Computed values

formula	symmetry	case	observed	method	remark	highest optical phonon frequency at Γ [cm-1]
hexagonal ordered Mg0.5Zn0.5Se	P63mc	-	-	DFT-PBE	without LO-TO splitting	318
TiNbSi4	Amm2	-	-	SevenNet-0 (machine-learned potential)	without LO-TO splitting	343
CsRbSbTlCl6	F-43m	-	-	rev-vdW-DF2	without LO-TO splitting	258
rhombohedral LaY4N5	R-3m	(0001) in-plane biaxial strain of -1%	-	DFT-PBE	without LO-TO splitting	541
cubic Al3NiN	Pm-3m	-	-	DFT-PBEsol	without LO-TO splitting	648
orthorhombic ordered Si0.5Sn0.5	Pmma	(001) in-plane biaxial strain of -2.4%	-	DFT (LDA)	without LO-TO splitting	442
orthorhombic ordered In0.875Ga0.125P0.5As0.5	Pmm2	-	-	PET-MAD-S 1.6 (machine-learned potential)	without LO-TO splitting	321
tetragonal Cs3HI2	P4/mmm	-	-	PBE+D3(BJ)	without LO-TO splitting	516
zinc-blende CdSe	F-43m	-	zone-centre TO phonon 169 cm⁻¹ (zincblende, 300 K)	PBE+D3(BJ)	without LO-TO splitting	167
monoclinic ordered Sn0.25Ge0.125Si0.625	Cm	-	-	GFN1-xTB (tight binding)	without LO-TO splitting	458
monoclinic ordered AlP0.875As0.125	Cm	-	-	GFN1-xTB (tight binding)	without LO-TO splitting	414
rhombohedral Li2NbBiO6	R3	-	-	MACE-MPA-0 (machine-learned potential)	without LO-TO splitting	675
InF3	Pm-3m	-3% biaxial strain in the (110) plane, other dimensions held	-	DFT-PBE	without LO-TO splitting	633
trigonal ordered Hg0.5Zn0.5S	P-3m1	-	-	PET-OMAD-S+D3(BJ) (machine-learned potential)	without LO-TO splitting	283
trigonal ordered In0.5Ga0.5P0.5Sb0.5	P3m1	-	-	DFT (LDA)	without LO-TO splitting	313
GaP	-	2D sheet, keeping the GaAs lattice	-	PET-OMAD-S (machine-learned potential)	without LO-TO splitting	357
cubic RbAlO2	Fd-3m	-	-	DFT-PBEsol	without LO-TO splitting	942
hexagonal RbYTe2	P63/mmc	-	-	DFT-PBE	without LO-TO splitting	185
TiMo2SnS8	C2/m	-	-	MACE-MPA-0 (machine-learned potential)	without LO-TO splitting	332
B2 YZn	Pm-3m	+2% biaxial strain in the (111) plane, other dimensions held	-	DFT-PBE	without LO-TO splitting	149
ZrTiN2Cl2	Pmm2	-	-	SevenNet-0+D3(BJ) (machine-learned potential)	without LO-TO splitting	590
CdP4	P41212	-	-	PET-OMat-S (machine-learned potential)	without LO-TO splitting	441
orthorhombic ordered AlAs0.75Sb0.25	Pmm2	-	-	PET-MAD-S 1.6 (machine-learned potential)	without LO-TO splitting	373
orthorhombic ordered W0.5Mo0.5	Cmmm	-	-	PET-OMat-S (machine-learned potential)	without LO-TO splitting	240